Calculated properties

When Ti3Mo3PtAl in R3 is calculated with r2SCAN, the heat of formation is -0.43 eV atom⁻¹.
We ran MS1 on Ga₂In₂AsSb₃ in #115 and found that its heat of formation is -0.15 eV atom⁻¹.
When RbGaGeBr2Cl4 in C2 is calculated with r2SCAN, the heat of formation is -1.29 eV atom⁻¹.
When Al₄TeSe₂S in #6 is calculated with r2SCAN+D3(BJ), the heat of formation is -0.76 eV atom⁻¹.
We ran PET-OMat-S (machine-learned potential) on SrS₂ in #140 and found that its heat of formation is -1.40 eV atom⁻¹.
When Pb5Se3Te2 in Immm is calculated with WC, the heat of formation is -0.51 eV atom⁻¹.
We ran r2SCAN on InCu₂Ba₂ in #71 and found that its heat of formation is -0.16 eV atom⁻¹.
When Li₅HF₄ in #166 is calculated with r2SCAN+rVV10, the heat of formation is -2.65 eV atom⁻¹.
When Hf2W3Mn in R-3m is calculated with AM05, the heat of formation is -0.16 eV atom⁻¹.
We ran HSE06 on HgPb₂S₃ in #63 and found that its heat of formation is -0.39 eV atom⁻¹.
When Al₂Ga₃P₃As₂ in #44 is calculated with N12, the heat of formation is -0.41 eV atom⁻¹.
We ran r2SCAN on Cu₂Ag in #194 and found that its heat of formation is 0.14 eV atom⁻¹.